{"compound": "PbMgSn₂Br₈", "space_group": "P2/m", "method": "r2SCAN+rVV10", "density of states effective mass for electrons [m_0]": 1.1, "CB effective density of states at 300 K [per cm³]": 3.1e+19, "energy of the next conduction band above the lowest one [eV]": 0.15, "hole effective mass [m_0]": 0.86, "hole DOS mass mdh [m_0]": 1.4, "effective valence band density of states (300 K) [per cm³]": 4e+19}
{"compound": "MgNiAl₄O₈", "space_group": "R3m", "method": "r2SCAN+U", "density of states effective mass for electrons [m_0]": 0.40, "CB effective density of states at 300 K [per cm³]": 6.3e+18, "separation between the lowest conduction band and the next one of the same spin [eV]": 0.37, "hole effective mass [m_0]": 9.8, "hole DOS mass mdh [m_0]": 22, "effective valence band density of states (300 K) [per cm³]": 2.6e+21}
{"compound": "Rb₂SrGeCl₆", "space_group": "P2₁/c", "method": "r2SCAN+rVV10", "density of states effective mass for electrons [m_0]": 1.3, "CB effective density of states at 300 K [per cm³]": 3.6e+19, "energy of the next conduction band above the lowest one [eV]": 0.00, "hole effective mass [m_0]": 1.7, "hole DOS mass mdh [m_0]": 2.4, "effective valence band density of states (300 K) [per cm³]": 9.5e+19}
{"compound": "CsKPoO3", "space_group": "P-3m1", "method": "DFT (r2SCAN)", "density of states effective mass for electrons [m_0]": 2.2, "CB effective density of states at 300 K [per cm³]": 8.4e+19, "energy of the next conduction band above the lowest one [eV]": 0.68, "hole effective mass [m_0]": 4.5, "hole DOS mass mdh [m_0]": 8.3, "effective valence band density of states (300 K) [per cm³]": 6e+20}
{"compound": "Lu₅Ru₂O₁₂", "space_group": "C2/m", "method": "DFT (r2SCAN)", "density of states effective mass for electrons [m_0]": 9.6, "CB effective density of states at 300 K [per cm³]": 7.4e+20, "separation between the lowest conduction band and the next one of the same spin [eV]": 0.01, "hole effective mass [m_0]": 13, "hole DOS mass mdh [m_0]": 9.4, "effective valence band density of states (300 K) [per cm³]": 7.2e+20}
{"compound": "Cs₄PrAc₃S₈", "space_group": "R3̄m", "method": "r2SCAN+rVV10", "density of states effective mass for electrons [m_0]": 0.87, "CB effective density of states at 300 K [per cm³]": 2e+19, "energy of the next conduction band above the lowest one [eV]": 0.02, "hole effective mass [m_0]": 1.9, "hole DOS mass mdh [m_0]": 6.1, "effective valence band density of states (300 K) [per cm³]": 3.8e+20}
{"compound": "KSr₂NpBr₈", "space_group": "P2/m", "method": "r2SCAN+rVV10", "density of states effective mass for electrons [m_0]": 17, "CB effective density of states at 300 K [per cm³]": 1.8e+21, "separation between the lowest conduction band and the next one of the same spin [eV]": 0.10, "energy distance to the bottom of the conduction band of opposite spin [eV]": 0.79, "hole effective mass [m_0]": 25, "hole DOS mass mdh [m_0]": 7.2}
{"compound": "SmBiO₃", "space_group": "C2/m", "method": "DFT (r2SCAN)", "density of states effective mass for electrons [m_0]": 0.56, "CB effective density of states at 300 K [per cm³]": 1.1e+19, "energy of the next conduction band above the lowest one [eV]": 0.96, "hole effective mass [m_0]": 1.8, "hole DOS mass mdh [m_0]": 3.1, "effective valence band density of states (300 K) [per cm³]": 1.4e+20}
{"compound": "AgBiSe₂", "space_group": "P3̄m1", "method": "r2SCAN+rVV10", "density of states effective mass for electrons [m_0]": 0.24, "CB effective density of states at 300 K [per cm³]": 3e+18, "energy of the next conduction band above the lowest one [eV]": 1.57, "hole effective mass [m_0]": 0.47, "hole DOS mass mdh [m_0]": 2.9, "effective valence band density of states (300 K) [per cm³]": 1.2e+20}
{"compound": "PbSe2O5", "space_group": "P21/c", "method": "DFT (r2SCAN)", "density of states effective mass for electrons [m_0]": 4.0, "CB effective density of states at 300 K [per cm³]": 2e+20, "energy of the next conduction band above the lowest one [eV]": 0.00, "hole effective mass [m_0]": 1.9, "hole DOS mass mdh [m_0]": 3.2, "effective valence band density of states (300 K) [per cm³]": 1.4e+20}
{"compound": "TiO₂", "space_group": "C2/m", "method": "DFT (r2SCAN)", "density of states effective mass for electrons [m_0]": 2.5, "CB effective density of states at 300 K [per cm³]": 1e+20, "energy of the next conduction band above the lowest one [eV]": 0.20, "hole effective mass [m_0]": 1.5, "hole DOS mass mdh [m_0]": 2.4, "effective valence band density of states (300 K) [per cm³]": 9.5e+19, "lab value": "TiO2 (anatase, I41/amd): hole mass 0.8 m_e (298 K)"}
{"compound": "CsCuTeBr₆", "space_group": "C2", "method": "r2SCAN+rVV10", "density of states effective mass for electrons [m_0]": 9.2, "CB effective density of states at 300 K [per cm³]": 7.1e+20, "energy of the next conduction band above the lowest one [eV]": 0.15, "hole effective mass [m_0]": 22, "hole DOS mass mdh [m_0]": 17, "effective valence band density of states (300 K) [per cm³]": 1.7e+21}
{"compound": "Rb₂TlNpS₄", "space_group": "P2/m", "method": "r2SCAN+rVV10", "density of states effective mass for electrons [m_0]": 4.7, "CB effective density of states at 300 K [per cm³]": 2.6e+20, "separation between the lowest conduction band and the next one of the same spin [eV]": 0.17, "hole effective mass [m_0]": 1.3, "hole DOS mass mdh [m_0]": 1.3, "effective valence band density of states (300 K) [per cm³]": 3.9e+19}
{"compound": "Li₂IrCl₆", "space_group": "Pnnm", "method": "DFT (r2SCAN)", "density of states effective mass for electrons [m_0]": 1.0, "CB effective density of states at 300 K [per cm³]": 2.7e+19, "separation between the lowest conduction band and the next one of the same spin [eV]": 0.16, "energy distance to the bottom of the conduction band of opposite spin [eV]": 2.43, "hole effective mass [m_0]": 2.7, "hole DOS mass mdh [m_0]": 4.4}
{"compound": "Rb₃Pr₂PmS₆", "space_group": "C2/m", "method": "r2SCAN+rVV10", "density of states effective mass for electrons [m_0]": 1.4, "CB effective density of states at 300 K [per cm³]": 4e+19, "energy of the next conduction band above the lowest one [eV]": 0.45, "hole effective mass [m_0]": 1.0, "hole DOS mass mdh [m_0]": 1.8, "effective valence band density of states (300 K) [per cm³]": 6.2e+19}
{"compound": "Na₂MoO₃(SeO₃)", "space_group": "P2₁3", "method": "DFT (r2SCAN)", "density of states effective mass for electrons [m_0]": 10, "CB effective density of states at 300 K [per cm³]": 8.2e+20, "energy of the next conduction band above the lowest one [eV]": 0.00, "hole effective mass [m_0]": 17, "hole DOS mass mdh [m_0]": 24, "effective valence band density of states (300 K) [per cm³]": 3e+21}
{"compound": "SrGa2Te4", "space_group": "Cccm", "method": "r2SCAN+rVV10", "density of states effective mass for electrons [m_0]": 0.24, "CB effective density of states at 300 K [per cm³]": 2.9e+18, "energy of the next conduction band above the lowest one [eV]": 1.39, "hole effective mass [m_0]": 0.59, "hole DOS mass mdh [m_0]": 1.3, "effective valence band density of states (300 K) [per cm³]": 3.7e+19}
{"compound": "CuSe4S2Br2", "space_group": "P-1", "method": "r2SCAN+rVV10", "density of states effective mass for electrons [m_0]": 6.8, "CB effective density of states at 300 K [per cm³]": 4.4e+20, "separation between the lowest conduction band and the next one of the same spin [eV]": 1.13, "hole effective mass [m_0]": 3.4, "hole DOS mass mdh [m_0]": 6.7, "effective valence band density of states (300 K) [per cm³]": 4.4e+20}
{"compound": "C₁₂H₁₇NO₃", "space_group": "P1̄", "method": "r2SCAN+rVV10", "density of states effective mass for electrons [m_0]": 5.1, "CB effective density of states at 300 K [per cm³]": 2.9e+20, "energy of the next conduction band above the lowest one [eV]": 0.17, "hole effective mass [m_0]": 17, "hole DOS mass mdh [m_0]": 12, "effective valence band density of states (300 K) [per cm³]": 9.9e+20}
{"compound": "Cs₄U(SCN)₈", "space_group": "P4/n", "method": "r2SCAN+rVV10", "density of states effective mass for electrons [m_0]": 5.8, "CB effective density of states at 300 K [per cm³]": 3.5e+20, "separation between the lowest conduction band and the next one of the same spin [eV]": 0.00, "energy distance to the bottom of the conduction band of opposite spin [eV]": 0.80, "hole DOS mass mdh [m_0]": 15, "effective valence band density of states (300 K) [per cm³]": 1.5e+21}
{"compound": "Rb₂Pb₂Ge₂O₇", "space_group": "P3̄m1", "method": "DFT (r2SCAN)", "density of states effective mass for electrons [m_0]": 1.0, "CB effective density of states at 300 K [per cm³]": 2.6e+19, "energy of the next conduction band above the lowest one [eV]": 1.60, "hole effective mass [m_0]": 3.5, "hole DOS mass mdh [m_0]": 9.9, "effective valence band density of states (300 K) [per cm³]": 7.8e+20}
{"compound": "Ag4BeF6", "space_group": "Cc", "method": "DFT (r2SCAN)", "density of states effective mass for electrons [m_0]": 0.64, "CB effective density of states at 300 K [per cm³]": 1.3e+19, "energy of the next conduction band above the lowest one [eV]": 1.34, "hole effective mass [m_0]": 7.0, "hole DOS mass mdh [m_0]": 11, "effective valence band density of states (300 K) [per cm³]": 9.2e+20}
{"compound": "Ca₂CdBiSb", "space_group": "Cmc2₁", "method": "r2SCAN+rVV10", "density of states effective mass for electrons [m_0]": 0.52, "CB effective density of states at 300 K [per cm³]": 9.5e+18, "energy of the next conduction band above the lowest one [eV]": 0.30, "hole effective mass [m_0]": 0.19, "hole DOS mass mdh [m_0]": 0.25, "effective valence band density of states (300 K) [per cm³]": 3.2e+18}
{"compound": "CsYZnTe₃", "space_group": "Cmcm", "method": "r2SCAN+rVV10", "density of states effective mass for electrons [m_0]": 1.2, "CB effective density of states at 300 K [per cm³]": 3.1e+19, "energy of the next conduction band above the lowest one [eV]": 0.21, "hole effective mass [m_0]": 0.46, "hole DOS mass mdh [m_0]": 0.75, "effective valence band density of states (300 K) [per cm³]": 1.6e+19}
{"compound": "CaAgScTe₃", "space_group": "C2/m", "method": "r2SCAN+rVV10", "density of states effective mass for electrons [m_0]": 0.50, "CB effective density of states at 300 K [per cm³]": 9e+18, "energy of the next conduction band above the lowest one [eV]": 0.43, "hole effective mass [m_0]": 0.34, "hole DOS mass mdh [m_0]": 0.51, "effective valence band density of states (300 K) [per cm³]": 9.2e+18}
{"compound": "ordered Mg₀.₂₅Hg₀.₇₅Te", "space_group": "Pmn2₁", "method": "r2SCAN+rVV10", "density of states effective mass for electrons [m_0]": 0.052, "CB effective density of states at 300 K [per cm³]": 2.9e+17, "energy of the next conduction band above the lowest one [eV]": 0.75, "hole effective mass [m_0]": 0.82, "hole DOS mass mdh [m_0]": 1.1, "effective valence band density of states (300 K) [per cm³]": 2.9e+19}
{"compound": "Rb₃ZnNi₂F₉", "space_group": "P3̄m1", "method": "r2SCAN+U", "density of states effective mass for electrons [m_0]": 7.7, "CB effective density of states at 300 K [per cm³]": 5.4e+20, "separation between the lowest conduction band and the next one of the same spin [eV]": 0.08, "hole effective mass [m_0]": 22, "hole DOS mass mdh [m_0]": 32, "effective valence band density of states (300 K) [per cm³]": 4.5e+21}
{"compound": "Rb₄CeU₃Te₈", "space_group": "R3̄m", "method": "r2SCAN+rVV10", "density of states effective mass for electrons [m_0]": 0.64, "CB effective density of states at 300 K [per cm³]": 1.3e+19, "separation between the lowest conduction band and the next one of the same spin [eV]": 0.00, "energy distance to the bottom of the conduction band of opposite spin [eV]": 0.38, "hole effective mass [m_0]": 0.94, "hole DOS mass mdh [m_0]": 0.91}
{"compound": "AcBeGeH", "space_group": "P3m1", "method": "DFT (r2SCAN)", "density of states effective mass for electrons [m_0]": 3.7, "CB effective density of states at 300 K [per cm³]": 1.8e+20, "energy of the next conduction band above the lowest one [eV]": 1.65, "hole effective mass [m_0]": 0.29, "hole DOS mass mdh [m_0]": 0.49, "effective valence band density of states (300 K) [per cm³]": 8.5e+18}
{"compound": "TlYIn₂Br₆", "space_group": "R3", "method": "r2SCAN+rVV10", "density of states effective mass for electrons [m_0]": 4.0, "CB effective density of states at 300 K [per cm³]": 2e+20, "energy of the next conduction band above the lowest one [eV]": 0.39, "hole effective mass [m_0]": 3.3, "hole DOS mass mdh [m_0]": 3.6, "effective valence band density of states (300 K) [per cm³]": 1.7e+20}
{"compound": "Ba₃YB₉O₁₈", "space_group": "P6₃/m", "method": "DFT (r2SCAN)", "density of states effective mass for electrons [m_0]": 0.57, "CB effective density of states at 300 K [per cm³]": 1.1e+19, "energy of the next conduction band above the lowest one [eV]": 0.48, "hole effective mass [m_0]": 6.2, "hole DOS mass mdh [m_0]": 11, "effective valence band density of states (300 K) [per cm³]": 8.9e+20}
{"compound": "CrVAsO6", "space_group": "P42nm", "method": "r2SCAN+U", "density of states effective mass for electrons [m_0]": 4.6, "CB effective density of states at 300 K [per cm³]": 2.5e+20, "separation between the lowest conduction band and the next one of the same spin [eV]": 0.46, "hole effective mass [m_0]": 3.0, "hole DOS mass mdh [m_0]": 4.4, "effective valence band density of states (300 K) [per cm³]": 2.3e+20}